| formula | space group | case | functional | remark | result |
|---|---|---|---|---|---|
| yttrium scandium indium nitride (Y₂ScInN₄) | P4/mmm, #123 | under biaxial strain of -1.5% in the (001) plane, other dimensions fixed | M06-2X | - | calculated smallest direct gap 4.424 eV |
| SrCaMg3Ga | R3m | - | SCAN | - | D(E) averaged from about 0.4 eV below to about 0.4 eV above EF 0.618 states/eV per atom |
| Ga₂AlP₂As | Imm2, #44 | - | DFT (PBEsol) | - | orientationally averaged effective hole mass (harmonic average) 0.241 m_0; shear modulus (VRH average) 47.56 GPa; Young's modulus E in the Hill approximation 119.2 GPa; νH 0.253; Vickers hardness (empirical model) 7.181 GPa |
| Ra₄SO₃ | C2/m, #12 | - | DFT (r2SCAN) | - | average bond length from O to its 6 closest atoms 2.877 Å; average bond length from S to its 6 closest atoms 3.229 Å |
| Hf2ZnN | R-3m | -2.4% biaxial strain in the (0001) plane | DFT (PBEsol) | without LO-TO splitting | maximum zone-center phonon frequency (no LO-TO splitting) 567 cm-1 |
| NaMoCl6 | R-3 | +3% uniaxial strain along [0001] | DFT (r2SCAN) | - | mean lateral strain ε_lat -0.787 % |
| SrSnS3 | C2/m | - | HSEsol | - | calculated bandgap energy 1.3 eV |
| La₃Y₃Zn₃AlIn₂ | Imm2, #44 | - | DFT (r2SCAN) | - | D(E) averaged from about 0.4 eV below to about 0.4 eV above EF 0.694 states/eV per atom |
| Sr₂BaBN₃ | P4/mmm, #123 | - | DFT (PBEsol) | without LO-TO splitting | maximum zone-center phonon frequency (no LO-TO splitting) 1651 cm-1 |
| Sr2MgBN3 | P4/mmm | - | r2SCANh | - | calculated smallest direct gap 1.811 eV |
| Sc₆B₂InSn | Fm-3m, #225 | - | WC | doubtful: it includes the strain energy of another functional's geometry | enthalpy of mixing ΔH_mix from the Pm-3m end members Sc₃BSn and Sc₃BIn -6.466 meV per atom |
| Na₂Al₂PoTe₃ | Fmm2, #42 | - | DFT (PBEsol) | - | shear modulus (VRH average) 7.84 GPa; Young's modulus E in the Hill approximation 21.31 GPa; maximum phonon frequency at Γ (simulation cell) 326.4 cm-1; enthalpy of mixing ΔH_mix from the I4/mcm end members NaAlPo₂ and NaAlTe₂ 2.517 meV per atom; νH 0.359; longitudinal wave speed cL in a polycrystal 2.659 km/s |
| CaGeCl₄ | C2/m, #12 | - | DFT (LDA) | - | lowest optical phonon frequency at Γ (imaginary shown as negative) 45.47 cm-1 |
| W-Mo-Ru-Cu compound WMoRuCu | Pmm2, #25 | - | DFT (PBEsol) | - | νH 0.351; longitudinal wave speed cL in a polycrystal 5.518 km/s; aggregate shear-wave velocity VS 2.643 km/s; Debye temperature from elastic constants 367.6 K |
| sodium barium arsenide (Na₄BaAs₂) | R-3m, #166 | - | DFT (PBEsol) | - | Debye temperature from elastic constants 252.2 K |
| WRu2Cu | Pmmm | - | DFT (PBEsol) | - | ρ(300 K) 19 μΩ·cm |
| BeZn₃Te₃S | Cm, #8 | - | SCAN | doubtful: it includes the strain energy of another functional's geometry | E_form -0.6 eV per atom |
| Ti2MoAl | Fm-3m | - | DFT (LDA) | - | D(E) averaged from about 0.2 eV below to about 0.2 eV above EF 0.710 states/eV per atom; mean magnitude of the group velocity on the Fermi surface 3.203 10⁵ m/s |
| V-Sn compound V₅Sn | Cmmm, #65 | - | DFT (PBEsol) | without LO-TO splitting | maximum zone-center phonon frequency (no LO-TO splitting) 336 cm-1 |
| Ti3Ru3IrRh2Al3 | Imm2 | - | hybrid DFT (HSE06) | - | E_form -1.3 eV per atom |
| Pd-Pt-Ag compound Pd₂PtAg | P4/mmm, #123 | - | SevenNet-0 (machine-learned potential) | - | volume 16 Å³ per atom |
| Ti-Nb-Mo-Zn compound TiNbMoZn | P4mm, #99 | - | N12 | - | K0 155 GPa |
| indium gallium aluminum phosphide (In₃GaAl₃P₇) | R3m, #160 | - | DFT (PBEsol) | - | electron effective mass m* 0.15 m_0 |
| Ta-W compound Ta₄W₃ | P6/mmm, #191 | - | DFT (LDA) | - | D(E) averaged from about 0.2 eV below to about 0.2 eV above EF 0.812 states/eV per atom |